First-principles data

Compound & Case & Functional & Remark & Result \\
\hline
trigonal Ti₂O(0001) deposited on cubic ZnGa₂O₄(111) & - & r2SCAN+rVV10 & this method failed a lab check: work of separation & work per unit area to separate the interface into two free surfaces 3.68 J m⁻² \\
6H-SiC(000-1)/Ni₃Sn₄ interface & - & r²SCAN & - & interfacial energy γ 1.62 J m⁻² \\
Ga in place of Si at the interface of WSi2(110) on Si(001) & 0.56×10¹⁴ per cm² & r²SCAN & an idealized interface; this method failed its lab check & energy change on moving the impurity from bulk silicon to the interface -1.07 eV; dopant energy at the interface relative to that in bulk WSi₂ -0.85 eV; change in n-type Schottky barrier height (doped − undoped) -0.02 eV \\
amorphous Y0.7Al0.3O1.5 on GaN & - & dielectric-dependent PBE0 & a learned potential made the glass & calculated E_g,ins 5.878 eV \\
Si(110)/MoSi₂ interface, with segregated In & - & r2SCAN with HSE06 band edges & this method failed its lab check & E_c − E_F at the interface 0.51 eV; E_F − E_v at the interface 0.60 eV \\
Ba₃Ir on top of a-HfO₂ & - & r²SCAN & a learned potential made the glass; this method failed a lab check: effective work function on HfO₂ & effective work function (EWF) 3.208 eV \\
GaN(000-1)/MgPd interface & - & r²SCAN & - & interfacial energy γ 1.52 J m⁻² \\
GaN(000-1)/YSn₃ interface & - & r²SCAN & - & interfacial energy γ 1.24 J m⁻² \\
In0.875Al0.125As0.8125Sb0.1875/Al0.6875Ga0.3125As0.25Sb0.75 on GaSb(001) & - & HSE06 with spin–orbit coupling & - & electron barrier from In₀.₈₇₅Al₀.₁₂₅As₀.₈₁₂₅Sb₀.₁₈₇₅ into Al₀.₆₈₇₅Ga₀.₃₁₂₅As₀.₂₅Sb₀.₇₅ 1.065 eV; hole barrier from In₀.₈₇₅Al₀.₁₂₅As₀.₈₁₂₅Sb₀.₁₈₇₅ into Al₀.₆₈₇₅Ga₀.₃₁₂₅As₀.₂₅Sb₀.₇₅ -0.152 eV; calculated band gap of In₀.₈₇₅Al₀.₁₂₅As₀.₈₁₂₅Sb₀.₁₈₇₅ 0.362 eV; calculated band gap of Al₀.₆₈₇₅Ga₀.₃₁₂₅As₀.₂₅Sb₀.₇₅ 1.275 eV \\
largely disordered AlSr on top of a-HfO₂, with 7 O/nm² at the interface & - & r²SCAN & a learned potential made the glass; this method failed its lab check & effective work function (EWF) 3.323 eV \\
PtTl on amorphous HfO2 & - & r²SCAN & a learned potential made the glass & work function of the separated electrode 3.826 eV; unrelaxed interfacial separation energy per unit area 0.401 J m⁻² \\
Rh(111) on SiO2(100) (rutile structure) & - & r2SCAN+rVV10 & this method failed a lab check: a work of adhesion's change between two substrates & reversible work per unit area to separate the interface into two free surfaces 0.45 J m⁻²; effective work of adhesion min(W_sep, 2γ_metal) 0.45 J m⁻²; contact angle 146 deg \\